{"compound": "Si(100)-(2×1), with one H on each dimer atom, after adding 5.1 HF per nm²", "system": "one impact of a neutral 25 eV Ar atom, incident along the surface normal, on a trajectory passing 1.55 Å from the F atom 0.4 Å above the top and 1.44 Å from the Si atom 0.5 Å below the top, substrate at 0 K", "method": "r2SCAN molecular dynamics", "remark": "one trajectory, not a mean", "kinetic energy of the retained atoms at the end of the 437 fs run [eV]": 9.20, "rise in the system's potential energy when the run ends at 437 fs [eV]": 8.38, "energy dissipated by the damping representing the surrounding solid by the end of the 437 fs run [eV]": 5.67}
{"compound": "hydroxylated monoclinic HfO2(-111), with 2.3 terminal OH, 2.3 bridging OH and 2.3 H2O per nm²", "system": "one impact of a neutral 25 eV Ar atom, incident along the normal, aimed at a point 0.1 Å from the highest Hf atom, on a line that passes 1.78 Å from O 1.0 Å below the top and 0.10 Å from Hf 2.1 Å below the top, slab at 0 K", "method": "r2SCAN molecular dynamics", "remark": "the total energy wasn't well conserved; one trajectory, not a mean", "kinetic energy of the retained atoms at the end of the 541 fs run [eV]": 4.77, "rise in the system's potential energy when the run ends at 541 fs [eV]": 4.31, "energy dissipated by the damping representing the surrounding solid by the end of the 541 fs run [eV]": 6.44}
{"compound": "clean W(100) surface", "system": "one impact of a neutral 15 eV He atom, normal incidence, impact line 1.18 Å from a top W atom and 1.37 Å from another W atom 1.5 Å below the top, slab at 0 K", "method": "r2SCAN molecular dynamics", "remark": "one trajectory, not a mean", "kinetic energy of the retained atoms at the end of the 621 fs run [eV]": 2.59, "rise in the system's potential energy when the run ends at 621 fs [eV]": 9.09, "energy dissipated by the damping representing the surrounding solid by the end of the 621 fs run [eV]": 3.44}